Computed values

## lithium chloride LiCl (P4$_{2}$/mnm), (101) surface, thickness t = 10.1 Å
r²SCAN+D4 results
theoretical lowest direct band-gap energy E$_{dir}$: 6.385 eV
experiment: bulk LiCl (NaCl structure, Fm-3m): band gap = 9.4 eV

## ordered Ga$_{0.2}$Al$_{0.8}$N (Immm), (001) surface, thickness t = 7.2 Å
HSE06 results
theoretical lowest direct band-gap energy E$_{dir}$: 1.770 eV

## In$_{2}$Po$_{5}$ (C2/m)
r²SCAN+D4 results
theoretical lowest direct band-gap energy E$_{dir}$: 0.790 eV

## copper aluminum selenide CuAlSe$_{2}$ (R3m), (11$\bar{2}$0) surface, thickness t = 11.9 Å
HSEsol results
theoretical lowest direct band-gap energy E$_{dir}$: 1.616 eV
experiment: bulk CuAlSe2 (I-42d): band gap = 2.72 eV (298 K, direct)

## nickel sulfide NiS$_{2}$ (P2$_{1}$/c), nanosheet, 1L
HISS results
theoretical lowest direct band-gap energy E$_{dir}$: 3.345 eV

## silver palladium fluoride Ag$_{2}$PdF$_{4}$, thin film exposing the (010) face, thickness ≈ 9 Å, indices referred to the ordered cell
BLYP results
theoretical lowest direct band-gap energy E$_{dir}$: 1.309 eV

## beryllium zinc sulfide BeZnS$_{2}$ (I$\bar{4}$2d), (110) surface, thickness t = 5.4 Å
HSE06 results
theoretical lowest direct band-gap energy E$_{dir}$: 3.693 eV

## calcium mercury bromide Ca$_{2}$HgBr$_{6}$ (C2/m), nanosheet, 1L
LDA results
theoretical lowest direct band-gap energy E$_{dir}$: 2.392 eV

## InSbO3 (R-3), sheet, 1 layer
HSEsol results
theoretical lowest direct band-gap energy E$_{dir}$: 4.632 eV

## mercury selenide HgSe (Pmn2$_{1}$)
HSE06 results
theoretical lowest direct band-gap energy E$_{dir}$: 0.717 eV
experiment: HgSe (F-43m): band gap = 0.0 eV (zero-gap material)

## ordered Ge$_{0.75}$Si$_{0.25}$ (I$\bar{4}$2d), (110) surface, H-terminated 11.9 Å slab
HISS results
theoretical lowest direct band-gap energy E$_{dir}$: 1.827 eV

## ordered LiBa$_{0.5}$Sr$_{0.5}$Bi (P$\bar{3}$m1), (11$\bar{2}$0) surface, thickness t = 4.9 Å
PBEsol results
theoretical lowest direct band-gap energy E$_{dir}$: 0.555 eV

## CaAgSb (Pnma), (010) surface, 9.1 Å film
PBEsol results
theoretical lowest direct band-gap energy E$_{dir}$: 0.374 eV

## AgGaOS (P2$_{1}$/c)
HLE17 results
theoretical lowest direct band-gap energy E$_{dir}$: 1.489 eV

## BiAlO3, (001) film, about 10 Å thick (on the ordered crystal's own axes)
HISS+SOC results
theoretical lowest direct band-gap energy E$_{dir}$: 3.117 eV

## Sb$_{2}$OS$_{2}$ (Cmc2$_{1}$)
HSE06 results
theoretical lowest direct band-gap energy E$_{dir}$: 1.044 eV
harmonic average of the effective mass of holes over crystal directions: 0.492 m_0